[r2SCAN] orthorhombic Mg6Rh5Ag [Cmmm]: states at the Fermi level per eV per atom of its element (Rh 4d) = 0.55, states at the Fermi level per eV per atom of its element (Ag 4d) = 0.042
[r2SCAN] orthorhombic UFeB4 [Pbam]: states at Fermi level with spin-orbit coupling = 0.57 per eV per atom
[r²SCAN+rVV10] C18H12Lu2O14 [P-1]: electron effective mass = 3.60 electron masses
[r2SCAN] orthorhombic GdPdIn2 [Cmcm]: magnetic moment = 1.85 μB per atom